compound & case & method & remark & Al 2p3/2 core-level binding energy (CLBE, Fermi-level reference, aligned to one measured peak) [eV] & XPS chemical shift of Al 2p3/2 from the substrate component [eV] \\
\hline
clean (111) surface of aluminum & surface Al atom (bonded to 9 Al, and to Ti of the adsorbate; 0.1 Å above the adsorbate-free surface's top heavy atom; one of 2 alike) beside intact adsorbed Ti(NMe2)4, coverage = 0.91/nm2 & PBEsol ΔSCF on r2SCAN+rVV10 geometries & its lab check passed, but had no case like this; partly dissociated, with a bond stretched by over 18% & 72.52 & -0.13 \\